DFT results

formula, system, functional, remark, result
gallium–krypton neutral-atom pair in isolation, "lowest state found, positive when the dipole vector (− to +) points toward Kr", scalar-relativistic r²SCAN, -, dipole moment (0.25 Å apart) 0.06 D; dipole moment (0.3 Å apart) 5.19 D; dipole moment (0.35 Å apart) 4.80 D; dipole moment (0.4 Å apart) 3.72 D; dipole moment (0.45 Å apart) 2.15 D; dipole moment (0.5 Å apart) 1.41 D
niobium–barium neutral-atom pair in isolation, "lowest state found, positive when the dipole vector (− to +) points toward Ba", scalar-relativistic r²SCAN, -, dipole moment (1.4 Å apart) 0.65 D; dipole moment (1.5 Å apart) 0.84 D; dipole moment (1.6 Å apart) 0.72 D; dipole moment (1.8 Å apart) 1.22 D; dipole moment (2 Å apart) 1.98 D; dipole moment (2.2 Å apart) 4.91 D
gaseous As(NH2), name: amidoarsenic, ωB97M-V without VV10//ωB97X-D3(BJ), a ground state's spin is unsure, dipole moment 1.34 D
gaseous CH3CO, name: acetyl radical, ωB97M-V without VV10//ωB97X-D3(BJ), -, dipole moment 2.57 D
zinc–zirconium neutral-atom pair in isolation, "lowest state found, positive when the dipole vector (− to +) points toward Zr", scalar-relativistic r²SCAN, -, dipole moment (0.7 Å apart) 4.20 D; dipole moment (0.8 Å apart) 4.65 D; dipole moment (0.9 Å apart) 5.05 D; dipole moment (1 Å apart) 5.30 D; dipole moment (1.1 Å apart) 5.37 D; dipole moment (1.2 Å apart) 5.29 D
gaseous GaH3(NHMe2), name: (dimethylamine)trihydridogallium, ωB97M-V without VV10//ωB97X-D3(BJ), -, dipole moment 4.91 D
gaseous MoO2Cl2(NMe3), -, PBE0-D3(BJ), -, dipole moment 5.63 D; HOMO energy -8.56 eV; computed HOMO-LUMO gap 5.28 eV; zero-point energy 351.5 kJ/mol; standard entropy at 298 K 448 J/(mol K); harmonic wavenumber of the strongest infrared band 1003 cm-1
gaseous Al(SiCl3)Cl2, name: dichloro(trichlorosilyl)aluminium, ωB97M-V without VV10//ωB97X-D3(BJ), -, dipole moment 0.22 D
gaseous Ti(SiMe3)(NMe2)3, -, PBE0-D3(BJ), -, dipole moment 2.39 D; HOMO energy -5.59 eV; computed HOMO-LUMO gap 5.01 eV; zero-point energy 935.8 kJ/mol; standard entropy at 298 K 662 J/(mol K); harmonic wavenumber of the strongest infrared band 2978 cm-1
gaseous MoCl5(NCMe), NCMe: acetonitrile, PBE0-D3(BJ), -, dipole moment 8.17 D; HOMO energy -7.10 eV; computed HOMO-LUMO gap 2.47 eV; zero-point energy 141.8 kJ/mol; standard entropy at 298 K 494 J/(mol K); harmonic wavenumber of the strongest infrared band 379 cm-1
gaseous AlH(OH), name: hydrido(hydroxo)aluminium, ωB97M-V without VV10//ωB97X-D3(BJ), -, dipole moment 1.62 D
gaseous GeCl4(OH2), -, PBE0-D3(BJ), -, dipole moment 1.80 D; HOMO energy -9.15 eV; computed HOMO-LUMO gap 6.73 eV; zero-point energy 74.9 kJ/mol; standard entropy at 298 K 453 J/(mol K); harmonic wavenumber of the strongest infrared band 150 cm-1